Simulation summary

DFT-HSE06 gives a defect pair of Al replacing Ge and N replacing O in α-quartz GeO$_{2}$ (charge 0, spin 1, about C1 symmetry, nucleus: O with 2 Ge at 1.73 to 1.74 Å, 2.68 Å from the atom with the most spin) a principal component of A(¹⁷O) with the smallest absolute value of -5.93 MHz, a ¹⁷O HFC principal value A$_{ii}$ (second largest in magnitude) of -7.25 MHz, a ¹⁷O principal hyperfine coupling constant (largest in magnitude) of -13.6 MHz and an A$_{iso}$^core(¹⁷O) of 1.80 MHz.
DFT-HSE06 predicts that a defect pair of N replacing O and an O monovacancy in periclase (MgO) (charge 0, spin 1/2, about C2v symmetry, nucleus: O with 6 Mg at 2.08 to 2.14 Å, 2.08 Å from the atom with the most spin, mean of 2 alike) has a principal component of A(¹⁷O) with the smallest absolute value of -11.8 MHz, a ¹⁷O HFC principal value A$_{ii}$ (second largest in magnitude) of -11.9 MHz, a ¹⁷O principal hyperfine coupling constant (largest in magnitude) of -20.2 MHz and an A$_{iso}$^core(¹⁷O) of 1.97 MHz.
DFT-HSE06 predicts that a defect pair of La replacing Hf and a Cu interstitial defect in monoclinic HfO$_{2}$ (#14) (charge +1, spin 1/2, about C1 symmetry, nucleus: O with 1 Cu at 1.91 Å, 2 Hf at 2.06 to 2.17 Å and 1 La at 2.34 Å, 1.91 Å from the atom with the most spin) has a principal component of A(¹⁷O) with the smallest absolute value of -23.6 MHz, a ¹⁷O HFC principal value A$_{ii}$ (second largest in magnitude) of -23.8 MHz, a ¹⁷O principal hyperfine coupling constant (largest in magnitude) of -70.7 MHz and an A$_{iso}$^core(¹⁷O) of 12.4 MHz.
DFT-HSE06 gives a defect pair of La replacing Al and Zr replacing Al in alpha-Al$_{2}$O$_{3}$ (charge +2, spin 1/2, about C1 symmetry, nucleus: O with 4 Al at 1.85 to 1.97 Å, 2.58 Å from the atom with the most spin) a principal component of A(¹⁷O) with the smallest absolute value of 1.31 MHz, a ¹⁷O HFC principal value A$_{ii}$ (second largest in magnitude) of 1.34 MHz, a ¹⁷O principal hyperfine coupling constant (largest in magnitude) of -13.2 MHz and an A$_{iso}$^core(¹⁷O) of 3.80 MHz.
DFT-HSE06 gives Pd on Zr's site in monoclinic ZrO2 (P21/c) (charge -1, spin 1/2, about C1 symmetry, nucleus: O with 1 Pd at 1.97 Å and 2 Zr at 2.06 to 2.09 Å, 1.97 Å from the atom with the most spin) a principal component of A(¹⁷O) with the smallest absolute value of -5.98 MHz, a ¹⁷O HFC principal value A$_{ii}$ (second largest in magnitude) of -6.23 MHz, a ¹⁷O principal hyperfine coupling constant (largest in magnitude) of -17.2 MHz and an A$_{iso}$^core(¹⁷O) of 2.23 MHz.
DFT-HSE06 gives Al on Hf's site next to Ti on Hf's site in HfZrO4 (Pc) (polar orthorhombic phase, Hf and Zr in alternate (001) planes, charge 0, spin 1/2, about C1 symmetry, nucleus: O with 1 Al at 2.02 Å, 1 Hf at 2.05 Å, 1 Zr at 2.19 Å and 1 O at 2.26 Å, 2.26 Å from the atom with the most spin) (remark: a lower, rearranged state exists) a principal component of A(¹⁷O) with the smallest absolute value of -20.7 MHz, a ¹⁷O HFC principal value A$_{ii}$ (second largest in magnitude) of -21.6 MHz, a ¹⁷O principal hyperfine coupling constant (largest in magnitude) of -135 MHz and an A$_{iso}$^core(¹⁷O) of 32.3 MHz.
DFT-HSE06 predicts that Ca on Ga's site next to Sn on Ga's site in β-Ga2O3 (C2/m) (charge +1, spin 1/2, on the Ga site with 6 O at a mean 2.00 Å and the Ga site with 6 O at a mean 2.00 Å, about C1 symmetry, nucleus: O with 2 Ga at 1.90 to 2.06 Å and 1 Ca at 2.30 Å, with the most spin) has a principal component of A(¹⁷O) with the smallest absolute value of 67.9 MHz, a ¹⁷O HFC principal value A$_{ii}$ (second largest in magnitude) of 71.0 MHz, a ¹⁷O principal hyperfine coupling constant (largest in magnitude) of -306 MHz and an A$_{iso}$^core(¹⁷O) of 106 MHz.
DFT-HSE06 gives Hf on La's site next to a vacancy of La in hexagonal La2O3 (P-3m1) (charge -3, spin 1/2, about C1 symmetry, nucleus: O with 4 La at 2.32 to 2.45 Å, 4.65 Å from the atom with the most spin) (remark: not fully relaxed; probably depends on the cell's size) a principal component of A(¹⁷O) with the smallest absolute value of 1.69 MHz, a ¹⁷O HFC principal value A$_{ii}$ (second largest in magnitude) of 1.86 MHz, a ¹⁷O principal hyperfine coupling constant (largest in magnitude) of -10.4 MHz and an A$_{iso}$^core(¹⁷O) of 2.85 MHz.